Simulation summary

ordered Zr0.75Ti0.25Se3 in Cm by GFN1-xTB (tight binding) (remark: doubtful: it includes the strain energy of another functional's geometry) -> enthalpy of mixing ΔH_mix from the P21/m end members ZrSe3 and TiSe3 3.544 meV atom⁻¹